Computed values

We ran HSE06+D3(BJ) on C$_{20}$H$_{28}$F$_2$O$_4$ (space group P2$_1$/c, #14) (remark: without LO-TO splitting) and found that its highest phonon wavenumber at q = 0 (without LO–TO splitting) is 3237 cm^-1.

We ran PBEsol on AuVF$_6$ (space group R$\bar{3}$, #148) (remark: without LO-TO splitting) and found that its highest phonon wavenumber at q = 0 (without LO–TO splitting) is 594 cm^-1.

When LiTaSe$_3$ (space group R3c, #161) is calculated with MACE-MPA-0 (machine-learned potential) (remark: without LO-TO splitting), the highest phonon wavenumber at q = 0 (without LO–TO splitting) is 270 cm^-1.

We ran PET-MAD-S 1.6 (machine-learned potential) on TaNbN$_2$ (space group Pc, #7) (remark: without LO-TO splitting) and found that its highest phonon wavenumber at q = 0 (without LO–TO splitting) is 591 cm^-1.

We ran MACE-MPA-0 (machine-learned potential) on MoWRu$_2$Co$_4$ (space group Amm2, #38) (remark: without LO-TO splitting) and found that its highest phonon wavenumber at q = 0 (without LO–TO splitting) is 233 cm^-1.

We ran PBEsol on Mn$_5$Pd (space group P$\bar{3}$m1, #164) (remark: doubtful; without LO-TO splitting) and found that its highest phonon wavenumber at q = 0 (without LO–TO splitting) is 305 cm^-1.

When CaZnSe$_2$ (space group I$\bar{4}$2d, #122) is calculated with r²SCAN (remark: without LO-TO splitting), the highest phonon wavenumber at q = 0 (without LO–TO splitting) is 228 cm^-1.

When LaSH (space group P$\bar{6}$m2, #187) is calculated with LDA (remark: without LO-TO splitting), the highest phonon wavenumber at q = 0 (without LO–TO splitting) is 1157 cm^-1.

When USAs (space group P4/nmm, #129) is calculated with r²SCAN (remark: doubtful; without LO-TO splitting), the highest phonon wavenumber at q = 0 (without LO–TO splitting) is 256 cm^-1.

When NpTe (space group Fm-3m) is calculated with r²SCAN (remark: doubtful; without LO-TO splitting), the highest phonon wavenumber at q = 0 (without LO–TO splitting) is 139 cm^-1.

When InAu2Al2P5 (space group C2221) is calculated with SevenNet-0 (machine-learned potential) (remark: without LO-TO splitting), the highest phonon wavenumber at q = 0 (without LO–TO splitting) is 384 cm^-1.

We ran r²SCAN on SnHg$_2$STe$_2$ (space group P3m1, #156) (remark: without LO-TO splitting) and found that its highest phonon wavenumber at q = 0 (without LO–TO splitting) is 205 cm^-1.

We ran PBEsol on InGaAs2 (space group P3m1) (remark: without LO-TO splitting) and found that its highest phonon wavenumber at q = 0 (without LO–TO splitting) is 244 cm^-1.

We ran PBEsol on Ni$_7$Cu$_2$ (space group P$\bar{6}$2m, #189) (remark: without LO-TO splitting) and found that its highest phonon wavenumber at q = 0 (without LO–TO splitting) is 300 cm^-1.

When K2TeCl4I2 (space group I4/m) is calculated with PET-OMat-S (machine-learned potential) (remark: without LO-TO splitting), the highest phonon wavenumber at q = 0 (without LO–TO splitting) is 253 cm^-1.

When a 2D form of C$_3$NH$_5$Cl is calculated with r²SCAN (remark: without LO-TO splitting), the highest phonon wavenumber at q = 0 (without LO–TO splitting) is 3193 cm^-1.

When CaCu$_2$Sn$_2$ (space group Cmcm, #63) is calculated with PBEsol (remark: without LO-TO splitting), the highest phonon wavenumber at q = 0 (without LO–TO splitting) is 219 cm^-1.

We ran SevenNet-l3i5 (machine-learned potential) on LiAu$_4$ (space group Immm, #71) (remark: without LO-TO splitting) and found that its highest phonon wavenumber at q = 0 (without LO–TO splitting) is 362 cm^-1.

When 4H-GeC (space group P63mc) (-1.5% uniaxial strain along [0001]) is calculated with PBEsol (remark: without LO-TO splitting), the highest phonon wavenumber at q = 0 (without LO–TO splitting) is 792 cm^-1.

When LaPd$_2$Al$_2$ (space group P4/nmm, #129) (+1.5% isotropic strain within the (001) plane) is calculated with PET-OMAD-S (machine-learned potential) (remark: without LO-TO splitting), the highest phonon wavenumber at q = 0 (without LO–TO splitting) is 295 cm^-1.

When TiCo$_3$B$_2$ (space group P6/mmm, #191) is calculated with HSE12s (remark: doubtful: the cell isn't fully relaxed; without LO-TO splitting), the highest phonon wavenumber at q = 0 (without LO–TO splitting) is 770 cm^-1.

We ran PBEsol on UReB$_3$ (space group P6$_3$/mmc, #194) (+1.2% isotropic strain within the (0001) plane) (remark: without LO-TO splitting) and found that its highest phonon wavenumber at q = 0 (without LO–TO splitting) is 931 cm^-1.

When Ba$_3$Pd$_2$Zn$_2$ (space group Immm, #71) is calculated with PET-OMat-S (machine-learned potential) (remark: without LO-TO splitting), the highest phonon wavenumber at q = 0 (without LO–TO splitting) is 146 cm^-1.

When In$_3$Al$_2$Ga$_2$Sb$_2$As$_5$ (space group Cm, #8) is calculated with PET-OMat-S (machine-learned potential) (remark: without LO-TO splitting), the highest phonon wavenumber at q = 0 (without LO–TO splitting) is 330 cm^-1.

We ran rVV10 on C$_8$H$_{14}$O$_6$Te$_2$ (space group P$\bar{1}$, #2) (remark: without LO-TO splitting) and found that its highest phonon wavenumber at q = 0 (without LO–TO splitting) is 3063 cm^-1.

We ran PET-OMat-S (machine-learned potential) on YRuAu (space group Imma, #74) (remark: without LO-TO splitting) and found that its highest phonon wavenumber at q = 0 (without LO–TO splitting) is 233 cm^-1.

When GdCu$_2$O$_4$ (space group I4$_1$/a, #88) is calculated with PBEsol (remark: without LO-TO splitting), the highest phonon wavenumber at q = 0 (without LO–TO splitting) is 624 cm^-1.

We ran r²SCAN+D3(BJ) on C$_{12}$H$_4$F$_4$Cl$_2$O$_2$ (space group P$\bar{1}$, #2) (remark: without LO-TO splitting) and found that its highest phonon wavenumber at q = 0 (without LO–TO splitting) is 3203 cm^-1.

We ran HSE06 on CuPtNiGa (space group P4/nmm, #129) (remark: without LO-TO splitting) and found that its highest phonon wavenumber at q = 0 (without LO–TO splitting) is 237 cm^-1.

When Ti2Rh2ZnGa (space group C2/m) is calculated with MACE-MPA-0 (machine-learned potential) (remark: without LO-TO splitting), the highest phonon wavenumber at q = 0 (without LO–TO splitting) is 253 cm^-1.

When W$_3$Co$_2$Al$_3$ (space group P$\bar{6}$2m, #189) is calculated with PET-OMat-S (machine-learned potential) (remark: without LO-TO splitting), the highest phonon wavenumber at q = 0 (without LO–TO splitting) is 351 cm^-1.

We ran PET-OMat-S (machine-learned potential) on Pt7Co4 (space group P-1) (remark: without LO-TO splitting) and found that its highest phonon wavenumber at q = 0 (without LO–TO splitting) is 200 cm^-1.